First-principles data

When a neutral W vacancy in TaWMo5 in I4mm (35-atom cell) is calculated with r²SCAN, the mean outward shift of the defect site's first shell of neighbours is -0.022 Å and the largest shift of a host atom is 0.030 Å.